First-principles data

| crystal | space group | system | functional | remark | defect formation energy E_form of a closely spaced antisite pair [eV] |
|---|---|---|---|---|---|
| Ba4 Bi1 In1 O8 | #65 | single Bi ↔ In site swap, charge: 0 | r²SCAN | - | 0.51 |
| 3R-MoSe2 | R3m | Mo and Se on each other's sites, charge: 0 | r2SCAN+rVV10 | - | 8.01 |
| Ba2AgZn4Ga3 | P-4m2 | Ga and Zn on each other's sites, charge: 0 | r²SCAN | - | 0.00 |
| Ga2S3 | Imm2 | Ga and S on each other's sites, charge: 0 | r²SCAN | ends as another defect, in which an exchanged atom lies far from the site that it was given | 4.26 |
| 1T-NbS2 | #164 | single Nb ↔ S site swap, charge: 0 | r2SCAN+rVV10 | ends as another defect, in which an exchanged atom lies far from the site that it was given | 5.69 |
| D019 MoCo3 | - | single Co ↔ Mo site swap, charge: 0 | r²SCAN | - | 1.41 |
| Cu2 La1 O8 Sr3 | #38 | single La ↔ Sr site swap, charge: 0 | r²SCAN | - | -0.07 |
| patronite VS4 | C2/c | S and V on each other's sites, charge: 0 | r2SCAN+rVV10 | ends as another defect, in which an exchanged atom lies far from the site that it was given | 3.93 |
| Cu2 O4 Zn1 | #227 | single Cu ↔ Zn site swap, charge: 0 | r²SCAN | - | 1.35 |
| Ge1 Ti2 | #62 | single Ge ↔ Ti site swap, charge: 0 | r²SCAN | - | 2.54 |
| zinc-blende GaSb | #216 | single Ga ↔ Sb site swap, charge: 0 | r2SCAN+rVV10 | - | 1.40 |
| Ba2LaTi3O9 | Cmmm | Ba and La on each other's sites, charge: 0 | r2SCAN+U | - | 0.13 |
| Ca1 Cu1 F4 | #140 | single Ca ↔ Cu site swap, charge: 0 | r²SCAN | - | 1.70 |
| orthorhombic Ba2SiO4 | - | single Ba ↔ Si site swap, charge: 0 | r²SCAN | ends as another defect, in which an exchanged atom lies far from the site that it was given | 7.59 |
| Al4 W1 | #8 | single Al ↔ W site swap, charge: 0 | r²SCAN | - | 1.17 |
| Mg3ZnTe4 | P-43m | Mg and Zn on each other's sites, charge: 0 | r2SCAN+rVV10 | - | -0.05 |
| Ag2CuPS4 | I-4 | Ag and Cu on each other's sites, charge: 0 | r²SCAN | - | 0.23 |
| Ba3Mo2O9 | R-3c | Ba and Mo on each other's sites, charge: 0 | r²SCAN | ends as another defect, in which an exchanged atom lies far from the site that it was given | 5.85 |
| Bi12GeO20 | I23 | Bi and Ge on each other's sites, charge: 0 | r²SCAN | - | 1.80 |
| Al2 Ge2 O7 | #15 | single Al ↔ Ge site swap, charge: 0 | r²SCAN | - | 0.80 |
| 2H-MoTe2 | - | single Mo ↔ Te site swap, charge: 0 | r2SCAN+rVV10 | - | 6.06 |
| CaGeO3 perovskite | Pnma | Ca and Ge on each other's sites, charge: 0 | r²SCAN | - | 4.35 |
| La2 O6 S1 | #15 | single O ↔ S site swap, charge: 0 | r²SCAN | - | 12.01 |
| Nb1 O5 V1 | #62 | single Nb ↔ V site swap, charge: 0 | r²SCAN | - | 1.30 |
| ordered In0.25Al0.75As | #215 | single Al ↔ In site swap, charge: 0 | r²SCAN | - | -0.05 |
| Bi3 Sb1 Se6 | #11 | single Bi ↔ Sb site swap, charge: 0 | r2SCAN+rVV10 | - | -0.11 |
| B6 O16 Si2 Sr3 | #2 | single B ↔ Si site swap, charge: 0 | r²SCAN | - | 0.83 |
| Cr1 La3 O6 S3 W1 | #176 | single Cr ↔ W site swap, charge: 0 | r²SCAN | - | 4.54 |
| Ir5 Sn7 | #107 | single Ir ↔ Sn site swap, charge: 0 | r²SCAN | - | 3.11 |
| F1 Na5 O16 Si4 Tb4 | #82 | single Na ↔ Tb site swap, charge: 0 | r²SCAN | - | 1.40 |
| In2TeSe2 | I41md | In and Te on each other's sites, charge: 0 | r2SCAN+rVV10 | ends as another defect, in which an exchanged atom lies far from the site that it was given | 3.73 |
| In1 Sc3 | #221 | single In ↔ Sc site swap, charge: 0 | r²SCAN | - | 1.90 |